Calculated properties

ωB97M-V//ωB97X-D3(BJ) run on gas-phase DEA reaction ReS2 + e⁻ → ReS⁻ + S (remark: not checked against measurements) finished: thermochemical onset at 0 K = 2.70 eV
RPBE on r2SCAN+rVV10 geometries run on one Bi atom on free-standing monolayer 1T-ZrS2 with one S vacancy in the upper face (remark: the same calculation in r2SCAN+rVV10 missed its lab check; may not be converged) finished: E_ads at the most favorable site, referenced to the isolated atom, positive for binding = 1.67 eV, saddle-point energy for passing through, measured from the free-atom limit = 1.70 eV, energy relative to an adatom on the pristine sheet at its deepest site = -1.38 eV, transition-state energy of through-layer migration, adatom on the pristine layer as reference = 1.99 eV